Calculated properties

crystal; space group; functional; cell volume per atom [Å^3/atom]
Na2MgHfS4; P2/m; r2SCAN; 19.9